{"compound": "In4TeSe2S", "space_group": "P3m1, trigonal", "system": "bismuth at the sulfur position (BiS), on 1 of 4 sublattice sites", "method": "PBE+D3", "remark": "doubtful", "net spin moment of the cell [μB]": 0.010, "largest spin moment on one atom [μB]": 0.002}
{"compound": "WO3", "space_group": "P4/nmm", "method": "DFT-PBE", "remark": "doubtful", "elastic constant C33 [GPa]": 131.7, "Poisson's ratio (Hill average)": 0.244, "longitudinal speed of sound in a polycrystal [km/s]": 6.178}
{"compound": "TlAlPAs", "space_group": "Pmm2, orthorhombic", "method": "DFT-PBE", "lattice constant a [Å]": 4.139, "lattice constant b [Å]": 4.187, "lattice constant c [Å]": 5.947}
{"compound": "Ta2NbC3", "space_group": "Immm, orthorhombic", "system": "(001) surface plane, film 18.9 angstroms in thickness", "method": "DFT (LDA)", "work function [eV]": 4.18}
{"compound": "Ta2W2Mo", "space_group": "Cm, monoclinic", "method": "PET-OMat-S (machine-learned potential)", "volume [Å³/atom]": 16.8}
{"compound": "ordered NiGe0.25Si0.75", "space_group": "Pm, monoclinic", "method": "DFT (LDA)", "lattice constant a [Å]": 5.103, "lattice constant b [Å]": 3.356, "lattice constant c [Å]": 5.522}
{"compound": "CrB4", "space_group": "Immm, orthorhombic", "system": "(110) surface plane, film 9.7 angstroms in thickness", "method": "DFT-PBEsol", "remark": "doubtful", "work function [eV]": 5.33}
{"compound": "Ga2NP", "space_group": "R3m, rhombohedral", "system": "(11-20) surface plane, film 3.5 angstroms in thickness", "method": "DFT-PBEsol", "ionization energy [eV]": 5.73}
{"compound": "YNbO4", "space_group": "P2/c, monoclinic", "system": "(001) surface plane, film 5.3 angstroms in thickness", "method": "SevenNet-l3i5 (machine-learned potential)", "surface energy [J/m2]": 0.74}
{"compound": "ordered W0.25Mo0.75Te2", "space_group": "Pm, monoclinic", "system": "selenium at the tellurium position (SeTe) (site 1 of 8), on 1 of 16 sublattice sites", "method": "vdW-DF2", "density of states within about 0.4 eV of the Fermi level [states/eV per atom]": 0.337}
{"compound": "AuFeSe2", "space_group": "R3m, rhombohedral", "method": "SevenNet-0 (machine-learned potential)", "elastic constant C44 [GPa]": 10.10, "Poisson's ratio (Hill average)": 0.369, "longitudinal speed of sound in a polycrystal [km/s]": 2.621, "transverse speed of sound in a polycrystal [km/s]": 1.194, "elastic Debye temperature [K]": 139.8}
{"compound": "HfC", "system": "(110) film, about 10 Å thick, with Nb for the outermost Hf", "method": "DFT-PBE", "density of states within about 0.2 eV of the Fermi level [states/eV per atom]": 0.503}